MACE-MPA-0+D3(BJ) (machine-learned potential) predicts that ThSe<sub>2</sub>Cl<sub>2</sub> [C2/m] (remark: without LO-TO splitting) has a highest zone-center phonon of 249 cm⁻¹.

r2SCAN meta-GGA gives the lanthanum gallium fluoride LaGaF<sub>6</sub> [R-3] (lattice fixed to that of LaRhF<sub>6</sub>) (remark: doubtful: it relaxed to a cell whose proportions differ from the given one's by over 8%; without LO-TO splitting) a highest zone-center phonon of 581 cm⁻¹.

DFT-LDA gives the Ca-Mg-Ag compound CaMg<sub>2</sub>Ag<sub>2</sub> [I4/mmm] (remark: without LO-TO splitting) a highest zone-center phonon of 305 cm⁻¹.

DFT (PBEsol) predicts that PdSeO<sub>4</sub> (palladium(II) selenate) [C2/c] (remark: without LO-TO splitting) has a highest zone-center phonon of 803 cm⁻¹.

MACE-MPA-0 (machine-learned potential) gives NbRh3 [Pm-3m] (remark: without LO-TO splitting) a highest zone-center phonon of 191 cm⁻¹.

DFT (PBEsol) predicts that Al<sub>2</sub>B<sub>3</sub>N<sub>4</sub>Sb [Imm2] (remark: without LO-TO splitting) has a highest zone-center phonon of 962 cm⁻¹.

r2SCAN meta-GGA gives the Hf-Nb-Au-In compound HfNb<sub>3</sub>AuIn [P1] (remark: without LO-TO splitting) a highest zone-center phonon of 220 cm⁻¹.

PET-OMat-S (machine-learned potential) gives ordered MgSe<sub>0.8</sub>Te<sub>0.2</sub> [R3m] (remark: without LO-TO splitting) a highest zone-center phonon of 318 cm⁻¹.

HISS gives delta-WN [P-6m2] (+1.5% shear strain between [0001] and [1-100]) (remark: without LO-TO splitting) a highest zone-center phonon of 529 cm⁻¹.

r2SCAN meta-GGA gives BaPt2Zn2 [I4/mmm] (at 3 GPa) (remark: without LO-TO splitting) a highest zone-center phonon of 179 cm⁻¹.

PET-MAD-S 1.6 (machine-learned potential) predicts that the magnesium cadmium zinc sulfide Mg<sub>2</sub>Cd<sub>3</sub>ZnS<sub>6</sub> [P-4m2] (remark: without LO-TO splitting) has a highest zone-center phonon of 404 cm⁻¹.

DFT (PBEsol) gives Na<sub>3</sub>Ca<sub>3</sub>AsSb<sub>2</sub> [P-62m] (remark: without LO-TO splitting) a highest zone-center phonon of 228 cm⁻¹.

r2SCAN meta-GGA predicts that the lead cadmium sulfide PbCd<sub>3</sub>S<sub>4</sub> [Cm] (under biaxial strain of +1% in the (100) plane) (remark: without LO-TO splitting) has a highest zone-center phonon of 303 cm⁻¹.

r2SCAN meta-GGA predicts that ordered In<sub>0.25</sub>Ga<sub>0.25</sub>Al<sub>0.5</sub>Sb<sub>0.75</sub>As<sub>0.25</sub> [Cm] (remark: without LO-TO splitting) has a highest zone-center phonon of 331 cm⁻¹.

DFT (PBEsol) gives the Mg-Pd-Sn compound Mg<sub>2</sub>Pd<sub>3</sub>Sn<sub>2</sub> [R3m] (remark: without LO-TO splitting) a highest zone-center phonon of 268 cm⁻¹.

r2SCAN meta-GGA predicts that Mo<sub>2</sub>ZrCN<sub>2</sub> [P3m1] (remark: without LO-TO splitting) has a highest zone-center phonon of 649 cm⁻¹.

r2SCAN meta-GGA predicts that CsLi2RhCl6 [R-3] (at 6 GPa) (remark: without LO-TO splitting) has a highest zone-center phonon of 392 cm⁻¹.

DFT (PBEsol) predicts that the V-Mo compound V<sub>2</sub>Mo [Fmmm] (remark: without LO-TO splitting) has a highest zone-center phonon of 266 cm⁻¹.

r2SCAN meta-GGA gives the titanium zinc carbide Ti<sub>3</sub>ZnC [Pm-3m] (remark: without LO-TO splitting) a highest zone-center phonon of 710 cm⁻¹.

MACE-MPA-0 (machine-learned potential) gives SrGeSn<sub>2</sub>O<sub>6</sub> [Imm2] (remark: without LO-TO splitting) a highest zone-center phonon of 671 cm⁻¹.

r2SCAN meta-GGA gives ordered RbCl<sub>0.25</sub>Br<sub>0.75</sub> [Pm-3m] (uniaxial [110] strain of +1.2%) (remark: without LO-TO splitting) a highest zone-center phonon of 100 cm⁻¹.

SevenNet-l3i5 (machine-learned potential) predicts that the titanium cobalt silicide TiCoSi [P4/nmm] (at 15 GPa) (remark: without LO-TO splitting) has a highest zone-center phonon of 437 cm⁻¹.

HISS gives the Mo-Al compound MoAl [Cmcm] (remark: without LO-TO splitting) a highest zone-center phonon of 416 cm⁻¹.

PET-OMat-S (machine-learned potential) gives In4P3As [Pmm2] (remark: without LO-TO splitting) a highest zone-center phonon of 313 cm⁻¹.